crystal	symmetry	case	method	result
Ag(001)	-	8.1 Å film	PBEsol	nearest-neighbor distance averaged over all atoms 2.842 Å; separation of the film's two opposite outermost atomic planes 6.028 Å; min. internuclear distance 2.842 Å
PtCu$_{5}$(010)	Cmmm	10.8 Å film	r2SCAN	nearest-neighbor distance averaged over all atoms 2.541 Å; separation of the film's two opposite outermost atomic planes 8.956 Å; min. internuclear distance 2.509 Å
W$_{2}$MoS$_{4}$Se$_{2}$	Cm	two-dimensional crystal, 2 layers	PBE+D3(BJ)	nearest-neighbor distance averaged over all atoms 2.431 Å; z$_{max}$ − z$_{min}$ of the atomic positions 9.676 Å; average spacing between adjacent layers 6.188 Å
Sn$_{4}$GeS$_{3}$Te$_{2}$(010)	R3m	4.2 Å film	PBEsol	nearest-neighbor distance averaged over all atoms 2.647 Å; separation of the film's two opposite outermost atomic planes 2.334 Å; min. internuclear distance 2.377 Å
Ge2Bi2Se5	P-3m1	sheet, 1 layer	r2SCAN+rVV10	nearest-neighbor distance averaged over all atoms 2.825 Å; z$_{max}$ − z$_{min}$ of the atomic positions 13.51 Å; a-axis length 4.055 Å
PdAu	P4/nmm	(110) surface, 6.1 Å film	PBE	nearest-neighbor distance averaged over all atoms 2.805 Å; separation of the film's two opposite outermost atomic planes 4.108 Å; min. internuclear distance 2.762 Å
alpha-AuSe	C2/m	sheet, 2 layers	PBE+D3(BJ)	nearest-neighbor distance averaged over all atoms 2.477 Å; z$_{max}$ − z$_{min}$ of the atomic positions 13.36 Å; average spacing between adjacent layers 8.235 Å
GeSnC$_{2}$(11$\bar{2}$0)	R3m	3.4 Å film	PBE	nearest-neighbor distance averaged over all atoms 1.757 Å; separation of the film's two opposite outermost atomic planes 2.407 Å; min. internuclear distance 1.315 Å
Ag$_{2}$In$_{3}$	-	(0001)-oriented film, about 12 Å thick, with Al for the outermost In	PBEsol	nearest-neighbor distance averaged over all atoms 2.794 Å; z$_{max}$ − z$_{min}$ of the atomic positions 9.210 Å; minimum distance d$_{min}$ from a substitution site to any atom in the rest of the slab 2.728 Å
Cu(001)	-	8.9 Å film	PBEsol	nearest-neighbor distance averaged over all atoms 2.491 Å; separation of the film's two opposite outermost atomic planes 7.074 Å; min. internuclear distance 2.485 Å
Pt	-	(111)-oriented film, about 14 Å thick, with Cu for the outermost Pt	PBEsol	nearest-neighbor distance averaged over all atoms 2.647 Å; z$_{max}$ − z$_{min}$ of the atomic positions 10.95 Å; minimum distance d$_{min}$ from a substitution site to any atom in the rest of the slab 2.587 Å
low cristobalite (SiO$_{2}$)	-	(001) surface, 6.9 Å film	LDA	nearest-neighbor distance averaged over all atoms 1.579 Å; separation of the film's two opposite outermost atomic planes 5.644 Å; min. internuclear distance 1.520 Å
Sn$_{2}$SeTe(11$\bar{2}$0)	R$\bar{3}$m	8.6 Å film	PBEsol	nearest-neighbor distance averaged over all atoms 2.818 Å; separation of the film's two opposite outermost atomic planes 6.649 Å; min. internuclear distance 2.769 Å
zinc-blende GaP	F-43m	(110) surface, 21.1 Å film	PBEsol	nearest-neighbor distance averaged over all atoms 2.343 Å; separation of the film's two opposite outermost atomic planes 19.64 Å; min. internuclear distance 2.317 Å
LiNiSSe(11$\bar{2}$0)	P3m1	5.2 Å film	PBEsol	nearest-neighbor distance averaged over all atoms 2.276 Å; separation of the film's two opposite outermost atomic planes 3.612 Å; min. internuclear distance 2.152 Å
HfSnO$_{4}$(001)	P2$_{1}$/c	5.4 Å film	PBE	nearest-neighbor distance averaged over all atoms 1.981 Å; separation of the film's two opposite outermost atomic planes 4.331 Å; min. internuclear distance 1.950 Å